Crystal; Space group; Case; Functional; Remark; Result
β-Si3N4(0001) with 6.0 NH2 and 6.0 NH per nm²; -; "F atom (in ClF, which has no bond to the surface; bonded to Cl; accepting an H bond from N) of reacted ClF3 (split into ClF2 (with no bond to the surface) and F (on N)), coverage 0.67 per nm²"; HSE06 ΔSCF on r²SCAN+rVV10 geometries; "not checked against measurements; other products may be lower; less sure, as electrons probably drifted into a level that the hole pulls down"; F 1s binding energy shift relative to the average over inequivalent F atoms bonded to Cl in gas-phase ClF₃ -4.71 eV
adsorbate-free W(110); -; F atom (bonded to 2 W of the surface) of reacted SF6 (split into FS (on W) and 5 × F (on W)), coverage 0.88 per nm²; r²SCAN ΔSCF on r²SCAN+rVV10 geometries; "not checked against measurements; other products may be lower"; "F 1s binding energy plus the adsorbate-free surface's work function minus the 1s binding energy of F bonded to S in gaseous SF₆ -5.51 eV; initial-state contribution to the fluorine 1s chemical shift from fluorine bonded to sulfur in SF₆ vapour, corrected by adding the adsorbate-free substrate's work function -1.31 eV; final-state component ΔE_final of the F 1s shift from F bonded to S in SF₆ gas, after addition of the work function of the surface without adsorbate -4.20 eV"
adsorbate-free Cu(111); -; F atom (bonded to 3 Cu of the surface) of adsorbed atomic F, coverage 1.14 per nm²; r²SCAN ΔSCF on r²SCAN+rVV10 geometries; not checked against measurements; "F 1s binding energy plus the adsorbate-free surface's work function minus the 1s binding energy of F bonded to H in gaseous HF -6.40 eV; initial-state contribution to the fluorine 1s chemical shift from fluorine bonded to hydrogen in HF vapour, corrected by adding the adsorbate-free substrate's work function -0.62 eV; final-state component ΔE_final of the F 1s shift from F bonded to H in HF gas, after addition of the work function of the surface without adsorbate -5.78 eV"
InGaZnO₄ (IGZO); #10; complex of a F interstitial defect and a F interstitial defect, Ga and Zn ordered in rows, charge 0, on the O site with 2 Ga at 1.89 to 1.90 Å and 2 Zn at 1.99 to 2.34 Å, atom: F with 2 Ga at 1.92 to 1.94 Å, 1 Zn at 2.30 Å, 1 F at 2.42 Å and 4 O at 2.43 to 2.47 Å, part of the defect; r²SCAN ΔSCF; such values missed their lab check, which had only other elements; "F 1s core-level shift with respect to F_O in the +1 charge state -1.23 eV; initial-state contribution to the F 1s core-level shift relative to substitutional F on the O site in charge state +1 -1.65 eV; F 1s XPS shift due to final-state effects (referenced to fluorine substituting for oxygen in the +1 charge state) 0.42 eV"
c-indium oxide; -; complex of O-site F and an O-site vacancy, charge +1, atom: F with 4 In at 2.21 to 2.52 Å and 5 O at 2.72 to 2.84 Å, part of the defect; HSE06 ΔSCF on r²SCAN geometries; such values missed their lab check, which had only other elements; F 1s core-level shift with respect to F_O in the +1 charge state -0.32 eV
α-cristobalite SiO₂(101) slab with single (Q3) silanols at a coverage of 4.9 nm⁻²; -; "F atom (bonded to Ga; accepting an H bond from O; one of 2 alike) of intact adsorbed GaF3, coverage 0.61 per nm²"; PBEsol ΔSCF on r²SCAN+rVV10 geometries; not checked against measurements; F 1s binding energy shift relative to F bonded to Ga in gas-phase GaF₃ -1.61 eV
H-terminated Si₀.₅Ge₀.₅(100)-(2×1) (one H per dimer atom); -; "F atom (in C4F6; bonded to C; F-C 1.37 Å; one of 3 alike) of reacted hexafluorobutadiene (inserted into a surface Ge-Si bond), coverage 0.82 per nm²"; PBEsol ΔSCF on r²SCAN+rVV10 geometries; "not checked against measurements; one random arrangement of the alloy; other products may be lower"; F 1s core-electron binding energy shift (ΔCEBE) from F attached to C by a bond of 1.31 Å in gaseous C₄F₆ -3.36 eV
Mo(110), with half a layer of O in threefold hollows (2×1); -; "F atom (in F5W; bonded to W, and to Mo of the surface; one of 2 alike) of the adsorbed product of the step WF6 → WF5* + F*, coverage 0.89 per nm²"; r²SCAN ΔSCF on r²SCAN+rVV10 geometries; "not checked against measurements; the product may have lower forms"; "F 1s binding energy plus the adsorbate-free surface's work function minus the 1s binding energy of F bonded to W in gaseous WF₆ -3.94 eV; initial-state contribution to the fluorine 1s chemical shift from fluorine bonded to tungsten in WF₆ vapour, corrected by adding the adsorbate-free substrate's work function -0.97 eV; final-state component ΔE_final of the F 1s shift from F bonded to W in WF₆ gas, after addition of the work function of the surface without adsorbate -2.97 eV"
4H-SiC; P63mc; B on C's site next to interstitial F, 4H polytype, charge 0, on the C site with 4 Si at 1.89 Å, atom: F with 1 B at 1.48 Å and 1 Si at 1.63 Å, part of the defect; HSE06 ΔSCF on r²SCAN geometries; such values missed their lab check, which had only other elements; F 1s core-level shift with respect to F_C in the +1 charge state -0.28 eV
bare NiSi(010), in the setting Pnma, whose b is the shortest axis; -; "F atom (bonded to N; one of 3 alike) of intact adsorbed NF3, coverage 0.89 per nm²"; PBEsol ΔSCF on r²SCAN+rVV10 geometries; "not checked against measurements; the thin slab distorts; the surface is metastable, as it has a lower form; at best metastable, as a reacted form is lower"; F 1s binding energy plus the adsorbate-free surface's work function minus the 1s binding energy of F bonded to N in gaseous NF₃ -3.62 eV
OH-terminated m-HfO₂(1̄11) (terminal OH: 2.3 nm⁻², bridging OH: 2.3 nm⁻²); -; F atom (bonded to Hf of the surface) of reacted XeF2 (split into Xe (on Hf) and 2 × F (on Hf)), coverage 0.76 per nm²; r²SCAN ΔSCF on r²SCAN+rVV10 geometries; "not checked against measurements; other products may be lower"; "F 1s binding energy shift relative to F bonded to Xe in gas-phase XeF₂ -2.65 eV; initial-state contribution to the fluorine 1s chemical shift from fluorine bonded to xenon in XeF₂ vapour -1.70 eV; F 1s final-state shift (screening part only) vs. Xe-bonded F in XeF₂(g) -0.95 eV"
pristine (1̄11) facet of m-ZrO₂; -; "F atom (in C5HF6O2; bonded to C; one of 6 alike) of reacted hexafluoroacetylacetone (enol) (split into C5HF6O2 (on Zr) and H (on O)), coverage 0.75 per nm²"; HSE06 ΔSCF on r²SCAN+rVV10 geometries; "not checked against measurements; other products may be lower"; core-level shift (CLS) of F 1s with respect to F bound to C and 1.34 Å from its heavy neighbour in the free hexafluoroacetylacetone molecule -1.34 eV